## Cd5Te4Se [P3m1], holes
r2SCAN + spin-orbit coupling results
remark: The undoped crystal's own electrons and holes change the coefficient by 10 μV/K or more up to 10¹⁹ per cm³ at 900 K, and the second set's often at heavier doping and lower temperature too. Those values hang on the gap, and on giving electrons and holes the same relaxation time. r2SCAN usually makes a gap too narrow. HSE06 gives these bands a gap of 0.89 eV
peak τ-scaled power factor σS²/τ at 300 K: 2.9 ×10¹⁰ W/(m K² s)
peak τ-scaled power factor σS²/τ at 600 K: 9.4 ×10¹⁰ W/(m K² s)
peak τ-scaled power factor σS²/τ at 900 K: 18 ×10¹⁰ W/(m K² s)

## Mo2TeSe2S [P3m1], electrons
r2SCAN + spin-orbit coupling results
remark: The undoped crystal's own electrons and holes change the coefficient by 10 μV/K or more up to 10²⁰ per cm³ at 300 K, up to 10²⁰ at 600 K and up to 10²⁰ at 900 K, and the second set's often at heavier doping and lower temperature too. Those values, of which some even have their sign reversed, hang on the overlap, and on giving electrons and holes the same relaxation time. r2SCAN can close a real gap. HSE06 gives these bands no gap
peak τ-scaled power factor σS²/τ at 300 K: 1.2 ×10¹⁰ W/(m K² s)
peak τ-scaled power factor σS²/τ at 600 K: 2.3 ×10¹⁰ W/(m K² s)
peak τ-scaled power factor σS²/τ at 900 K: 3.1 ×10¹⁰ W/(m K² s)

## CaMgTe₂ [R3̄m, #166], conduction-band electrons
HSE06 + spin-orbit coupling results
maximum PF/τ at 300 K with a Seebeck coefficient of at least 100 μV/K in magnitude: 8.0 ×10¹⁰ W/(m K² s)
maximum PF/τ at 600 K with a Seebeck coefficient of at least 100 μV/K in magnitude: 46 ×10¹⁰ W/(m K² s)

## double perovskite Ca₂GaO₆Ta, p-type conduction
HSE06 + spin-orbit coupling results
remark: The holes are so heavy that they may hop rather than move in bands, which the calculation assumes
peak τ-scaled power factor σS²/τ at 300 K: 15 ×10¹⁰ W/(m K² s)
peak τ-scaled power factor σS²/τ at 600 K: 20 ×10¹⁰ W/(m K² s)
peak τ-scaled power factor σS²/τ at 900 K: 23 ×10¹⁰ W/(m K² s)

## Sn2S3 [P21/m], holes
HSE06 + spin-orbit coupling results
maximum PF/τ at 600 K with a Seebeck coefficient of at least 100 μV/K in magnitude: 17 ×10¹⁰ W/(m K² s)

## Y4C7 [P21/c], electrons
r2SCAN + spin-orbit coupling results
remark: The undoped crystal's own electrons and holes change the coefficient by 10 μV/K or more up to 10¹⁹ per cm³ at 300 K, up to 10¹⁹ at 600 K and up to 10²⁰ at 900 K, and the second set's often at heavier doping and lower temperature too. Those values hang on the gap, and on giving electrons and holes the same relaxation time. r2SCAN usually makes a gap too narrow. HSE06 gives these bands a gap of 0.33 eV
peak τ-scaled power factor σS²/τ at 600 K: 12 ×10¹⁰ W/(m K² s)

## Cs₂S₄Zn₃ [Ibam, #72], p-type conduction
r2SCAN + spin-orbit coupling results
peak τ-scaled power factor σS²/τ at 600 K: 27 ×10¹⁰ W/(m K² s)
peak τ-scaled power factor σS²/τ at 900 K: 36 ×10¹⁰ W/(m K² s)

## iridium disulphide [Pnma, #62], conduction-band electrons
r2SCAN + spin-orbit coupling results
remark: The undoped crystal's own electrons and holes change the coefficient by 10 μV/K or more up to 10¹⁹ per cm³ at 600 K and up to 10²⁰ at 900 K, and the second set's often at heavier doping and lower temperature too. Those values, of which some even have their sign reversed, hang on the gap, and on giving electrons and holes the same relaxation time. r2SCAN usually makes a gap too narrow. HSE06 gives these bands a gap of 1.11 eV
peak τ-scaled power factor σS²/τ at 300 K: 9.3 ×10¹⁰ W/(m K² s)
peak τ-scaled power factor σS²/τ at 600 K: 21 ×10¹⁰ W/(m K² s)
peak τ-scaled power factor σS²/τ at 900 K: 28 ×10¹⁰ W/(m K² s)

## Ba2V2O7 [P-1], holes
HSE06 + spin-orbit coupling results
remark: The holes are so heavy that they may hop rather than move in bands, which the calculation assumes
peak τ-scaled power factor σS²/τ at 300 K: 2.3 ×10¹⁰ W/(m K² s)
peak τ-scaled power factor σS²/τ at 600 K: 2.3 ×10¹⁰ W/(m K² s)
peak τ-scaled power factor σS²/τ at 900 K: 2.3 ×10¹⁰ W/(m K² s)

## AuK₅P₂ [P6₃/mmc, #194], conduction-band electrons
HSE06 + spin-orbit coupling results
peak τ-scaled power factor σS²/τ at 300 K: 2.4 ×10¹⁰ W/(m K² s)
peak τ-scaled power factor σS²/τ at 600 K: 6.5 ×10¹⁰ W/(m K² s)
peak τ-scaled power factor σS²/τ at 900 K: 13 ×10¹⁰ W/(m K² s)

## CuGaHg₂Te₄ [I4̄2m, #121], p-type conduction
HSE06 + spin-orbit coupling results
maximum PF/τ at 300 K with a Seebeck coefficient of at least 100 μV/K in magnitude: 4.6 ×10¹⁰ W/(m K² s)

## Ba₂GaS₅Y [P1̄, #2], p-type conduction
HSE06 + spin-orbit coupling results
peak τ-scaled power factor σS²/τ at 900 K: 18 ×10¹⁰ W/(m K² s)

## 6H-zinc monosulfide [P6₃mc, #186], p-type conduction
HSE06 + spin-orbit coupling results
peak τ-scaled power factor σS²/τ at 300 K: 8.4 ×10¹⁰ W/(m K² s)
peak τ-scaled power factor σS²/τ at 600 K: 25 ×10¹⁰ W/(m K² s)
peak τ-scaled power factor σS²/τ at 900 K: 47 ×10¹⁰ W/(m K² s)

## BiTe [P-3m1], holes
HSE06 + spin-orbit coupling results
peak τ-scaled power factor σS²/τ at 300 K: 5.1 ×10¹⁰ W/(m K² s)
peak τ-scaled power factor σS²/τ at 600 K: 4.1 ×10¹⁰ W/(m K² s)
peak τ-scaled power factor σS²/τ at 900 K: 2.3 ×10¹⁰ W/(m K² s)

## S₄Sn₅Te [C2/m, #12], p-type conduction
r2SCAN + spin-orbit coupling results
remark: The undoped crystal's own electrons and holes change the coefficient by 10 μV/K or more up to 10¹⁹ per cm³ at 300 K, up to 10¹⁹ at 600 K and up to 10²⁰ at 900 K, and the second set's often at heavier doping and lower temperature too. Those values hang on the gap, and on giving electrons and holes the same relaxation time. r2SCAN can close a real gap. HSE06 gives these bands no gap
peak τ-scaled power factor σS²/τ at 600 K: 36 ×10¹⁰ W/(m K² s)
peak τ-scaled power factor σS²/τ at 900 K: 69 ×10¹⁰ W/(m K² s)

## MgSb₄Se₇ [C2/m, #12], conduction-band electrons
r2SCAN + spin-orbit coupling results
remark: The undoped crystal's own electrons and holes change the coefficient by 10 μV/K or more up to 10¹⁸ per cm³ at 600 K and up to 10¹⁹ at 900 K, and the second set's often at heavier doping and lower temperature too. Those values hang on the gap, and on giving electrons and holes the same relaxation time. r2SCAN usually makes a gap too narrow. HSE06 gives these bands a gap of 0.57 eV
peak τ-scaled power factor σS²/τ at 600 K: 16 ×10¹⁰ W/(m K² s)